With DFT-r2SCAN, we obtain for ZnTaReON3 [P-4m2, No. 115] a total magnetic moment per atom of 0.00 μB/atom.
With r2SCAN+rVV10, we obtain for MgHf3O [Pm-3m] a G-modulus of 58 GPa and an elastic modulus (E) of 153 GPa.
Calculations on a (0001)-oriented ordered NiGa0.25Al0.75 surface [P6/mmm, No. 191] with RPBE yield a DFT-RPBE adsorption energy E_ads of H of -0.57 eV, a CH3 adsorption energy (RPBE) of 0.33 eV and a difference in adsorption energy (H minus CH3) calculated with the RPBE functional of -0.89 eV.
Calculations on HgAlSiO4(OH) [Pnma, No. 62] with DFT-r2SCAN yield a formation enthalpy of -2.17 eV/atom.